DFT results

According to ωB97X-D3(BJ), the pre-reactive complex for the protonolysis reaction Ta(CH3)3Cl2 + PH3 → Ta(CH3)3(PH2)Cl + HCl in the gas phase (spin-zero state) has an interatomic distance R(Ta-Cl) for the bond cleaved during the reaction of 2.38 angstrom, a Ta-Cl MBO (bond broken on reaction) of 1.02, an interatomic distance R(H-P) for the bond cleaved during the reaction of 1.41 angstrom, a H-P MBO (bond broken on reaction) of 0.96, a d(Ta–P) for the bond formed by the reaction of 2.60 angstrom and a tantalum-phosphorus bond order from Mayer analysis for the bond that the reaction forms of 0.65.